NbReB4 [P-6m2], neutral B vacancy (site 1 of 6), 48-atom cell
functional: DFT (LDA)
average displacement of first-nearest-neighbor atoms away from the defect site: 0.086 angstrom
maximum atomic displacement in the host lattice: 0.104 angstrom

GeSb2Te4 [R3m], neutral Ge-on-Sb antisite defect (GeSb) (site 1 of 2), 28-atom cell
functional: rev-vdW-DF2
average displacement of first-nearest-neighbor atoms away from the defect site: -0.063 angstrom
maximum atomic displacement in the host lattice: 0.199 angstrom

ordered Ge0.75Si0.25 [Imm2], neutral vacant Ge site (VGe) (next to 2 Ge and 2 Si), 32-atom cell
functional: DFT (PBEsol)
average displacement of first-nearest-neighbor atoms away from the defect site: -0.267 angstrom
maximum atomic displacement in the host lattice: 0.503 angstrom

Ta3NbTi2C6 [Pm], neutral Ta vacancy (site 1 of 3), 24-atom cell
functional: DFT (PBE)
average displacement of first-nearest-neighbor atoms away from the defect site: 0.047 angstrom
maximum atomic displacement in the host lattice: 0.064 angstrom

MoRuN2 [P63/mmc], neutral Ru vacancy, 32-atom cell
functional: DFT (r2SCAN)
average displacement of first-nearest-neighbor atoms away from the defect site: 0.006 angstrom
maximum atomic displacement in the host lattice: 0.130 angstrom

Sn2SiGe3 [P3m1], neutral Ge-on-Si antisite defect (GeSi), 24-atom cell
functional: DFT (PBEsol)
average displacement of first-nearest-neighbor atoms away from the defect site: 0.040 angstrom
maximum atomic displacement in the host lattice: 0.044 angstrom

ordered GaP0.5As0.5 [R3m], neutral Ga-on-As antisite defect (GaAs) (site 2 of 2), 32-atom cell
functional: DFT (LDA)
average displacement of first-nearest-neighbor atoms away from the defect site: 0.001 angstrom
maximum atomic displacement in the host lattice: 0.053 angstrom

YSc2InN4 [P2/m], neutral vacant Y site (VY), 32-atom cell
functional: DFT (PBEsol)
average displacement of first-nearest-neighbor atoms away from the defect site: 0.109 angstrom
maximum atomic displacement in the host lattice: 0.121 angstrom

GaB6As [C2], neutral vacant B site (VB) (site 3 of 12), 32-atom cell
functional: DFT (r2SCAN)
average displacement of first-nearest-neighbor atoms away from the defect site: -0.030 angstrom
maximum atomic displacement in the host lattice: 0.346 angstrom

PtGe2 [Pnnm], neutral Pt-on-Ge antisite defect (PtGe), 24-atom cell
functional: DFT (r2SCAN)
average displacement of first-nearest-neighbor atoms away from the defect site: 0.119 angstrom
maximum atomic displacement in the host lattice: 0.254 angstrom

BaMnO3 [P63mc], neutral Mn-on-Ba antisite, 30-atom cell
functional: DFT (PBEsol)
average displacement of first-nearest-neighbor atoms away from the defect site: 0.001 angstrom
maximum atomic displacement in the host lattice: 0.186 angstrom

TaNb2BiO10 [Amm2], neutral vacant O site (VO) (site 3 of 6), 28-atom cell
functional: DFT (PBE)
average displacement of first-nearest-neighbor atoms away from the defect site: 0.026 angstrom
maximum atomic displacement in the host lattice: 2.602 angstrom

TaNbVN3 [P3m1], neutral vanadium-on-Ta antisite defect, 24-atom cell
functional: DFT (LDA)
average displacement of first-nearest-neighbor atoms away from the defect site: -0.035 angstrom
maximum atomic displacement in the host lattice: 0.037 angstrom

m-ZrO2, neutral vacant O site (VO) (3-fold site), 24-atom cell
functional: DFT (PBE)
average displacement of first-nearest-neighbor atoms away from the defect site: 0.000 angstrom
maximum atomic displacement in the host lattice: 0.090 angstrom

Sn2BrI3 [P3m1], neutral Sn vacancy (next to 6 I), 24-atom cell
functional: PBE+D3(BJ)
average displacement of first-nearest-neighbor atoms away from the defect site: -0.100 angstrom
maximum atomic displacement in the host lattice: 0.166 angstrom

Pd2Ni3 [I4/mmm], neutral Pd-on-Ni antisite defect (PdNi) (next to 4 Ni and 8 Pd), 25-atom cell
functional: DFT (PBE)
average displacement of first-nearest-neighbor atoms away from the defect site: 0.041 angstrom
maximum atomic displacement in the host lattice: 0.055 angstrom